| Crystal | Space group | Theory | Remark | Surface energy [J/m²] |
|---|---|---|---|---|
| MgPtH (110) surface | P4/mmm, tetragonal | DFT (r2SCAN) | - | 0.91 |
| Cs₂TiSnW₂O₈(AsO₄)₂ (001) surface | Pm, monoclinic | DFT (r2SCAN) | may be polar | 0.70 |